When interstitial O in amorphous InGaZnO4 (cooled at 3 K/ps) (at a site where it rests at charge 0 as a peroxide ion, with O bonded to Ga at 1.89 Å, Zn at 2.01 Å, Ga at 2.27 Å, and O bonded to Ga at 1.96 Å, Zn at 2.26 Å) is calculated with HISS (remark: a learned potential made the glass; not checked against measurements, and a related check on crystals missed; a single hole may be bound too weakly; one site in one model), the effective correlation energy U_eff is 0.25 eV.